First-principles data

## NaCuInGaTe4 in I-4
vdW-DF-cx results
electron effective mass: 0.07 m₀

## LuRhF₆ in R3̄
rev-vdW-DF2 results
remark: doubtful
electron effective mass: 2.10 m₀

## TlHBr in Immm
DFT-r2SCAN results
electron effective mass: 0.46 m₀

## ordered Cd₀.₆Hg₀.₄Te in Imm2
r²SCAN+D3(BJ)-ATM results
electron effective mass: 0.04 m₀

## scandium(III) selenide (Sc₂Se₃) in R3̄
r²SCAN+D3(BJ) results
electron effective mass: 1.06 m₀

## Sn₂ZrSiO₆ in R3
rVV10 results
electron effective mass: 0.99 m₀

## CaMgY4O8 in Amm2
r²SCAN+D3(BJ) results
electron effective mass: 0.87 m₀

## ordered KBa₀.₅Sr₀.₅I₃ in R3
DFT-PBEsol results
electron effective mass: 0.33 m₀

## ordered SrS₀.₇₅Se₀.₂₅ in Pm3̄m
DFT (LDA) results
electron effective mass: 0.38 m₀

## strontium yttrium oxide (SrY₂O₄) in Fd3̄m
r²SCAN+rVV10 results
electron effective mass: 0.46 m₀

## ordered Rb₀.₅K₀.₅SbS₂ in C2
TASK results
remark: doubtful
electron effective mass: 0.99 m₀

## InAlBSb₃ in Pmn2₁
DFT-r2SCAN results
electron effective mass: 0.06 m₀